DFT results

According to DFT-PBEsol, a (111)-oriented surface of L12 Pt$_3$Sn [Pm$\bar{3}$m, #221] (4.6 Å thick film) has a surface energy σ of 1.50 J/m2. At the DFT-PBEsol level, a Na atom occupying a Ca lattice site in CaCuBN [P4/nmm, #129] (1 of 8 replaced) shows a DOS within ~0.4 eV of E$_F$ of 0.279 states/eV per atom. At the WC level, Sr2As3P3 [Cm] (remark: doubtful: it includes the strain energy of another functional's geometry) shows a ΔH$_{mix}$ relative to SrP$_3$ (C2/m) and SrAs$_3$ (C2/m) of 32.65 meV atom⁻¹. At the DFT-PBEsol level, BaAuIn$_3$ [I4mm, #107] shows a ΔE$_f$ of -0.52 eV per atom. According to rev-vdW-DF2, a neutral Te vacancy (next to 3 Sb) in ScSbSeTe2 [C2/m] (30-atom cell, from the pure elements) (remark: doubtful: it includes the strain energy of another functional's geometry) has an E$_{form}$ of 1.35 eV. At the GAM level, Mo$_2$Ir$_5$Pt [Amm2, #38] shows a DOS within ~0.4 eV of E$_F$ of 0.801 states/eV per atom. According to DFT (r2SCAN), Nb$_2$RhAl$_3$ [P6$_3$/mmc, #194] has a unit-cell edge length a of 5.203 Å, a unit-cell parameter c of 7.888 Å, a ρ of 6.639 g/cm3, a mean nearest-neighbour distance of 2.597 Å and a Rh–neighbour distance averaged over the 6 closest atoms of 2.494 Å. According to DFT (r2SCAN), La8RhGe5 [I-4] has a unit-cell edge length a of 9.265 Å and a unit-cell parameter c of 9.492 Å. At the DFT (r2SCAN) level, the (010) surface of NbNiGe [Pnma] (3.7 Å film) shows a WF of 4.44 eV. At the DFT-PBEsol level, a Mo atom occupying a Ta lattice site (site 2 of 2) in LuScTa$_2$O$_8$ [P2, #3] (1 of 4 replaced) shows a M$_{tot}$ per cell of 1 μ_B and a largest local spin magnetic moment μ$_{spin}$ of 0.776 μ_B. At the DFT-PBEsol level, the neutral O vacancy (next to 4 Mg and 2 Mn) in Mg$_6$CrMnO$_8$ [P4/mmm, #123] (32-site supercell) shows a DOS within ~0.4 eV of E$_F$ of 0.164 states/eV per atom, a spin polarisation in the vicinity of the Fermi level of -28.99 %, a M$_{tot}$ per cell of 16.14 μ_B and a largest local spin magnetic moment μ$_{spin}$ of 3.832 μ_B. At the hybrid DFT (HSE06) level, the (001) surface of Ti2Rh3 [I4/mmm] (22.4 Å film) shows a DOS within ~0.2 eV of E$_F$ of 0.452 states/eV per atom. According to hybrid DFT (HSE06), the (110) surface of Y2IrNi [Fm-3m] (4.8 Å film) has a DOS within ~0.2 eV of E$_F$ of 0.499 states/eV per atom. At the DFT (r2SCAN) level, Ti$_6$Ni$_2$N [C2/m, #12] shows a separation of the closest pair of atoms of 2.065 Å. At the DFT (LDA) level, an I atom occupying a Se lattice site (site 2 of 3) in InGa$_3$TeSe$_3$ [P3m1, #156] (1 of 12 replaced) (remark: doubtful: it includes the strain energy of another functional's geometry) shows a substitution energy E$_{sub}$ of 0.69 eV. According to DFT (LDA), a two-dimensional structure of NiTe (nickel(II) telluride) [R3m, #160] (thickness of 2 layers) has a WF of 4.79 eV.